Computed values

compound  system  theory  remark  core-electron binding energy shift ΔCEBE of In 3d from the In mean in the defect-free film [eV]
low-density amorphous structure of InGaZnO4 at 5.24 grams per cubic centimetre  In atom (neighbours O at 2.09, 2.10, 2.15, 2.28, 2.34 and 2.40 Å; nearest metal Zn at 3.17 Å; 2.78 Å from the defect) at interstitial H (charge +1; as a hydroxyl; nearest metals Zn at 2.5 Å, Zn at 2.5 Å, In at 2.8 Å, In at 2.8 Å and Ga at 2.9 Å)  r2SCAN ΔSCF  not checked against measurements; a learned potential made the glass; includes a lasting rearrangement of the glass; without the cell's charged background, about 0.2 eV higher per unit of positive charge  0.26